We ran r²SCAN on Ca on an interstitial site at the Shockley partial with a 90° angle between Burgers vector and dislocation line in silicon (Fd-3m, no. 227) (Burgers vector 1/6⟨112⟩, line along ⟨110⟩, glide plane (111), core structure: glide set, with the double-period reconstruction, one defect per 15.4 Å of line) and found that its d_NN(Ca) at the dislocation core, q = +2 is 2.76 Å, its net atomic charge of Ca at the dislocation core from Löwdin population analysis, charge state +2 is 1.76 e, its distance of the lowest-energy site from the dislocation core centre, charge state +2 is 1.9 Å and its ΔV/V (Voronoi) of its most favorable site in the clean core (q = +2) is 3.4 %.

When an isolated Ca atom dissolved in borosilicate glass (B/Si = 4/15) (net charge +1, mean of per-cell minimum-energy sites) is calculated with r²SCAN (remark: this method missed its lab check; the glass is a bond-switching model; charge or spin leaves the guest in some cells), the nearest-neighbor distance of Ca is 2.32 Å.